{"compound": "gaseous TaH5", "system": "name: tantalum pentahydride", "method": "ωB97M-V without VV10//ωB97X-D3(BJ)", "dipole moment [D]": 1.78}
{"compound": "one Hf atom on a perfect GaS monolayer without a substrate", "system": "where it lands", "method": "r2SCAN+rVV10", "Bader charge of Hf [e]": 0.82, "Hirshfeld moment of Hf [μB]": 2.54, "net spin moment [μB]": 4, "shortest Hf-S distance [Å]": 2.66}
{"compound": "dissociation of adsorbed CH2C(CH)CH2 into adsorbed CH2C(C)CH2 and H on Ru(0001)", "method": "rev-vdW-DF2", "remark": "this method missed its lab check", "activation barrier from the adsorbed reactant [eV]": 0.27}
{"compound": "one silver atom incorporated on the aluminum sublattice of IrAl at 2.2 Å below the Al/Ir-terminated (110) face", "method": "RPBE on rescaled rev-vdW-DF2 geometries", "remark": "the same calculation in rev-vdW-DF2 missed its lab check on pure metals", "substitution energy (Ag taken from solid Ag, Al returned to solid Al) [eV]": 3.63, "segregation energy (from the like site 4.4 Å deep, negative if this site is favored) [eV]": 0.24}
{"compound": "WOI(a) → WI(a) + O(a) on the Si-terminated (112) face of the tetragonal polymorph of WSi2", "method": "harmonic transition-state theory on rev-vdW-DF2", "remark": "this method missed its lab check on barriers; the surface itself rearranges; the saddle has no imaginary mode on a rigid slab; the barrier may be too low, as DFT didn't follow the whole path", "log10 of the backward rate constant in s⁻¹ (300 °C, per site at unit coverages)": 3.3}
{"compound": "reaction MoO(PhMe)* → Mo(PhMe)* + O* on Mo(110)", "method": "rev-vdW-DF2", "remark": "this method puts whole depositions too far uphill", "reaction energy (each species adsorbed separately) [eV]": -0.13}
{"compound": "gas-phase dissociation GeH2Et2 → GeH2Et + C2H5", "method": "r2SCAN-D4//ωB97X-D3(BJ)", "remark": "not checked against measurements", "bond dissociation energy at 0 K [eV]": 2.90}
{"compound": "alpha-Al2O3", "space_group": "R-3c", "system": "iron substituting for aluminum, charge 0, spin 5/2, about C3 symmetry, nucleus: Al with 6 O at 1.85 to 1.97 Å, 2.82 Å from the atom with the most spin, mean of 3 alike", "method": "HSE", "remark": "the isotropic part lacks core polarization", "isotropic ²⁷Al hyperfine coupling a [MHz]": 0.53, "axial ²⁷Al hyperfine coupling b (A∥ = a + 2b) [MHz]": 0.84}
{"compound": "amorphous InGaZnO4 (a-InGaZnO4)", "system": "O atom (bonded to 1 In, 2 Ga and 1 Zn; 2.98 Å from the defect) at an O vacancy (charge 0; the missing O was bonded to 1 In, 1 Ga and 1 Zn; nearest metals Zn at 1.7 Å, Ga at 1.7 Å, In at 2.5 Å, Ga at 2.6 Å and In at 2.9 Å)", "method": "HSE06 on r2SCAN geometries", "remark": "such values missed their lab check; a learned potential made the glass; includes a lasting rearrangement of the glass", "quadrupole coupling C_Q of ¹⁷O [MHz]": 2.22}
{"compound": "hydroxylated monoclinic HfO2(-111), with 2.3 terminal OH and 2.3 bridging OH per nm²", "system": "reaction O-H* + Ta(NtBu)(NEt2)3 → O-Ta(NtBu)(NEt2)2* + HNEt2 (first ligand exchange), 1.31 nm² cell", "method": "r2SCAN+rVV10", "length of the new Ta-O bond in the product [Å]": 2.01}
{"compound": "CrB-type CaSi", "space_group": "Cmcm", "system": "axes c < a < b", "method": "RPBE + Boltzmann transport with electron-phonon scattering", "remark": "the same calculation in r2SCAN missed its lab check on Hall coefficients for a constant mean free path; so anisotropic that a polycrystal's value can lie far from the mean", "ordinary weak-field Hall coefficient at 295 K (negative if electron-like) (field along a) [×10⁻¹⁰ m³/C]": -12.1, "ordinary weak-field Hall coefficient at 295 K (negative if electron-like) (field along b) [×10⁻¹⁰ m³/C]": 7.82, "ordinary weak-field Hall coefficient at 295 K (negative if electron-like) (field along c) [×10⁻¹⁰ m³/C]": -0.060, "ordinary weak-field Hall coefficient at 295 K (negative if electron-like) (averaged over directions) [×10⁻¹⁰ m³/C]": -1.44, "phonon-limited Hall mobility at 295 K (from the means over directions) [cm²/(V s)]": 4.0}
{"compound": "interstitial Tl in organosilicate glass (SiCOH) with CH2 making up a quarter of the inter-silicon bridges", "system": "mean over cells' lowest sites", "method": "r2SCAN+rVV10 on r2SCAN geometries", "remark": "not checked against measurements; the glass is a bond-switching model", "transition level above valence band (+1/0) [eV]": 3.80}
{"compound": "the gas-phase dissociation BEt2Cl → BEt2 + Cl", "method": "PBE0-D3(BJ)//ωB97X-D3(BJ)", "remark": "not checked against measurements", "bond dissociation energy at 0 K [eV]": 5.29}
{"compound": "Be-doped tetragonal (P42/nmc) ZrO2 with Be on 3.12% of cation sites and compensating vacancies on 1.56% of O sites", "system": "clamped to the polar phase's (111) plane at 0% biaxial strain, in its own lowest orientation, one quasi-random Zr31BeO63 cell", "method": "DFT-LDA", "remark": "the same calculation in r2SCAN+rVV10 missed its lab check", "mean static permittivity (at fixed strain)": 37.0, "static permittivity normal to the film (at fixed strain, with its fourfold axis at about 55° to the film's normal)": 33.1, "lowest principal static permittivity (at fixed strain)": 21.3, "middle principal static permittivity (at fixed strain)": 40.4, "highest principal static permittivity (at fixed strain)": 49.4}
{"compound": "appearance of I⁺ from gaseous CFCl2I under electron impact (co-products: CFCl2 + 2 e⁻)", "method": "B2GP-PLYP-D3(BJ)//ωB97X-D3(BJ)", "remark": "this method's mean absolute error is over its lab check's limit", "thermochemical threshold energy at 0 K [eV]": 12.08}
{"compound": "CH3CH* + O* → CH2CH* + OH* step on the (111) surface of Ir", "method": "r2SCAN+rVV10//rev-vdW-DF2", "remark": "not checked against measurements", "reaction energy (each species adsorbed separately) [eV]": -0.09}